DFT results

NiTe2V2O10 (space group P-1), neutral O vacancy (next to 1 Te and 2 V), 30-atom cell / hybrid DFT (HSE06) / computed largest energy gap near the Fermi level 1.933 eV / computed energy gap between occupied and unoccupied states 1.933 eV / total spin magnetic moment of the cell 4 Bohr magnetons / highest spin magnetic moment among all atomic sites 1.707 Bohr magnetons
SiTe2, neutral Si vacancy in a sheet, 24-atom cell / DFT (r2SCAN) / E$_{vac}$ − E$_{VBM}$ 5.13 eV
FeHfGe(100) slab (space group I4/mmm), film thickness 5.6 Å / PBEsol+DMFT / max. long-lived d moment (PM state) 1.631 Bohr magnetons / largest instantaneous d-shell magnetic moment 2.222 Bohr magnetons
TiZrHf$_2$Te$_8$ (space group C2/m) / rVV10 / density of electronic states g(E) within roughly 0.4 eV on either side of the Fermi level 0.406 states/eV per atom
Sn$_3$HfS$_7$Se (space group Cm), $\mathrm{v_{Sn}}^{×}$ center (next to 4 S and 2 Se), supercell size: 24 atoms, reference: pure elements / PET-OMAD-S+D3(BJ) (machine-learned potential) / formation energy 3.58 eV
Sn$_4$Cu$_2$Ag(10$\bar{1}$1) slab (space group R$\bar{3}$m), film thickness 7.4 Å / hybrid DFT (HSE06) / computed band gap 0.00 eV
MnHfAs2O8 (space group I-4m2), neutral O vacancy (3-fold site), 36-atom cell / hybrid DFT (HSE06) (remark: not the ground state) / computed largest energy gap near the Fermi level 3.436 eV / computed energy gap between occupied and unoccupied states 3.436 eV / total spin magnetic moment of the cell 15 Bohr magnetons / highest spin magnetic moment among all atomic sites 4.474 Bohr magnetons
Mg$_2$B(010) slab (space group C2/m), film thickness 9.4 Å / hybrid DFT (HSE06) / computed band gap 0.00 eV
CuPd$_2$Zr(100) slab (space group Pmmn), film thickness 4.6 Å / MACE-MPA-0 (machine-learned potential) / specific surface energy 1.29 J/m^2
AlIn$_4$P$_5$ (space group I$\bar{4}$m2) / DFT-PBEsol / elastic modulus C$_{13}$ 55.41 GPa / elastic modulus C$_{33}$ 99.00 GPa / elastic modulus C$_{44}$ 45.81 GPa / Poisson's ratio (Hill) 0.289 / H$_V$ (empirical estimate) 5.230 GPa / longitudinal wave velocity of the polycrystalline aggregate 5.163 km s⁻¹
Cu$_3$Ni$_3$Ti$_2$(10$\bar{1}$0) slab (space group R32), film thickness 5.9 Å / hybrid DFT (HSE06) / computed band gap 0.00 eV
CoPSe (cobalt phosphoselenide) (space group Pbca), (001) facet, film thickness 11.1 Å / DFT (r2SCAN) / average nearest-neighbor distance 2.217 Å / slab thickness between the outermost nuclei 9.448 Å / minimum nearest-neighbour distance 2.120 Å
NaSe (disodium diselenide) (space group P6$_3$/mmc), (11$\bar{2}$0) facet, film thickness 7.0 Å / PET-OMAD-S (machine-learned potential) / specific surface energy 0.39 J/m^2
SnGeSeTe(010) slab (space group R3m), film thickness 10.4 Å / DFT-PBEsol / CBM depth below vacuum 4.18 eV
Cd$_3$Mg$_2$S$_4$Se (space group R3m) / DFT-PBEsol / bulk modulus K 57 GPa
HfIn$_2$O$_5$, slab cut parallel to the (001) plane, slab thickness of about 11 Å, surface indexed in the ordered cell / hybrid DFT (HSE06) / computed lowest direct band-gap energy E$_{dir}$ 3.598 eV
Ti4Nb3Pd (space group Pmmm) / DFT (r2SCAN) / a-axis length 3.227 Å / b-axis lattice constant 4.571 Å / unit cell dimension c 9.110 Å
Sr$_2$SI$_2$ (space group C2/m) / rev-vdW-DF2 / bulk modulus K 19 GPa
AuCuLaGe$_2$(100) slab (space group I$\bar{4}$m2), film thickness 8.5 Å / hybrid DFT (HSE06) / computed band gap 0.00 eV
Pd$_3$TiSr$_2$As$_4$ (space group P$\bar{4}$m2), $\mathrm{Ti_{Pd}}^{×}$ center (5-fold site), supercell size: 40 atoms, reference: pure elements / DFT-PBEsol / formation energy 0.96 eV
Mo$_3$TaGe$_7$Si (space group Pm), $\mathrm{v_{Ge}}^{×}$ center (next to 5 Ge and 5 Mo), supercell size: 24 atoms, reference: pure elements / r2SCAN+SOC (remark: doubtful: it includes the strain energy of another functional's geometry) / formation energy 3.30 eV
fluorite neptunia / DFT-PBEsol / net spin moment 1.00 μB/atom
Mo4S3Se3Te2 (space group Cm), neutral Mo vacancy (site 1 of 4), 24-atom cell, from the pure elements / mBEEF (remark: doubtful: it includes the strain energy of another functional's geometry) / formation energy 5.28 eV
Zn$_5$Hg$_3$S$_4$Te$_4$ (space group Pm) / DFT (r2SCAN) / a-axis length 7.301 Å / b-axis lattice constant 4.186 Å / unit cell dimension c 13.92 Å
SrCaS4 (space group P4/nbm) / hybrid DFT (HSE06) / computed band gap 2.31 eV
Zn$_2$Hg$_3$MgTe$_6$ (space group P3m1) / DFT (r2SCAN) / a-axis length 4.524 Å / unit cell dimension c 22.24 Å
PuOF (plutonium(III) oxyfluoride) (space group P4/nmm), $\mathrm{Cl_{O}}$ center, on 1 of 8 sublattice sites / DFT-PBEsol (remark: doubtful) / density of electronic states g(E) within roughly 0.4 eV on either side of the Fermi level 1.638 states/eV per atom / spin polarization near E$_F$ 100 %
Zn$_4$CdSeTe$_4$ (space group R3m) / r2SCAN+SOC / computed band gap 0.55 eV
NiMoSrP$_2$ (space group I$\bar{4}$m2) / r2SCAN+rVV10+SOC / density of electronic states g(E) within roughly 0.4 eV on either side of the Fermi level 0.471 states/eV per atom
CoCuMn2Se4 (space group P-42m, tetragonal) / TM (remark: doubtful: it includes the strain energy of another functional's geometry) / formation energy per atom -0.29 eV atom⁻¹
SrTa$_2$O$_6$ (strontium metatantalate) (space group P4/mmm), $\mathrm{v_{Sr}}^{×}$ center, 36 atoms per supercell / DFT (r2SCAN) / average outward displacement of the defect's nearest neighbors 0.070 Å / greatest distance moved by any host atom 0.076 Å
GaAg$_2$ScS$_4$ (space group I$\bar{4}$), $\mathrm{Pb_{Ga}}$ center, on 1 of 5 sublattice sites / r2SCAN+rVV10 / total spin magnetic moment of the cell 1 Bohr magnetons / highest spin magnetic moment among all atomic sites 0.132 Bohr magnetons